Within DD-RSH-CAM, a neutral Sr vacancy (5-fold site) in Sr2ScO3F in P4/nmm (28-atom cell) is found to have a net spin moment of the cell of 2 μB. Within r2SCAN, a (10-10) slab of GePt2Sr in #194 (11.3 Å thick layer) is found to have a surface energy of 1.35 J/m². Within HSE06, a (0001) slab of Au2CuZn4 in #166 (6.8 Å thick layer) is found to have a work function of 3.82 eV. Ag3BaIn4 in #123 was studied in PBEsol+D3(BJ), where its density of states within about 0.4 eV of the Fermi level equals 0.444 states/eV per atom. Within r2SCAN, the V_O^0 defect (site 3 of 3) in HfMgO6Y2 in #14 (40 atoms/cell) is found to have a mean outward shift of the defect site's first shell of neighbours of 0.018 Å and a largest shift of a host atom of 0.070 Å. Within PET-OMat-S (machine-learned potential), the Mn_Ga defect (site 3 of 4) in ordered In0.2Ga0.8N in #8 (1/12 substitution) is found to have a substitution energy of 1.53 eV. As4Ca4CsKRb2 in #107 was studied in r2SCAN+rVV10 (remark: doubtful), where its hole mass (harmonic mean over directions) equals 1.349 m_e. Within PBEsol, the Sn_i^0 defect in CScSnZr in #187 (relative to the pure elements, supercell of 32 atoms) is found to have a defect formation energy of 4.16 eV. The La_Sr defect in Pt2SrZn3 in #191 (1/6 substitution) was studied in PBEsol, where its substitution energy equals -0.54 eV. Within LDA, BrCs2I5K4 in #38 is found to have a calculated band gap of 3.51 eV. A neutral C vacancy (site 5 of 7) in TiHf5NbC7 in Cm (42-atom cell) was studied in HSE06, where its density of states within about 0.4 eV of the Fermi level equals 0.166 states/eV per atom. Within r2SCAN+SOC, the Ge_Si defect in CLaMo2Si2 in #123 (1/8 substitution) is found to have a density of states within about 0.4 eV of the Fermi level of 0.469 states/eV per atom.